First-principles data

Crystal, Space group, Case, Method, Remark, Result, measured
Bi4Ti3O12, C2/m, at 4 GPa, PBE, -, theoretical energy band gap 1.9 eV, Bi4Ti3O12 (phase not stated) at ambient pressure: band gap = 3.1 eV
FeNi5, P-3m1, under 6 GPa pressure, PBE, doubtful, net magnetic moment μ 0.9 Bohr magnetons per atom, -
IrTe2, P-3m1, -, LDA, -, DOS near EF (about ±0.2 eV) 0.587 states/eV per atom; mean carrier speed at the Fermi energy 5.877 10⁵ m/s, -
GeHfO3, Amm2, under 9 GPa pressure, PET-OMAD-S (machine-learned potential), -, atomic volume 13 Å3/atom, -